Computed values

Formula  Space group  Theory  Vibrational free energy (50 K) [meV/atom]  Vibrational free energy (100 K) [meV/atom]  Vibrational free energy (200 K) [meV/atom]  Vibrational free energy (298 K) [meV/atom]  Vibrational free energy (600 K) [meV/atom]  Vibrational free energy (1000 K) [meV/atom]
platinum gallium chromium oxide (Pt2GaCrO8)  Cmmm  DFT (r2SCAN)  77  76  69  56  -18  -170
potassium copper zirconium sulfide (KCuZrS3)  Cmcm  DFT (r2SCAN)  34  31  13  -15  -144  -373
Ce(HCO2)3  R3m  r2SCAN+U  152  151  142  128  58  -78
gallium bismuth arsenide (Ga4BiAs3)  P-43m  r2SCAN+rVV10  30  25  4  -28  -168  -413
rhenium oxide (ReO2)  Pbcn  DFT (r2SCAN)  79  78  72  60  -12  -160
CoV2S4  C2/m  DFT (r2SCAN)  44  42  31  9  -97  -296
Sr2LiSiO4F  P21/m  DFT (r2SCAN)  67  65  54  35  -58  -237
OsSbS  P21/c  DFT (r2SCAN)  41  39  25  2  -111  -320
Ba6O5F  C2/m  DFT (r2SCAN)  29  24  4  -28  -168  -414
SiO2  P21/c  DFT (r2SCAN)  105  104  97  84  18  -119
sodium gadolinium chloride (NaGdCl4)  P-1  r2SCAN+rVV10  27  22  0.0  -33  -178  -429
Rb3V2Br9  P63/mmc  r2SCAN+U+rVV10  18  9  -22  -65  -242  -536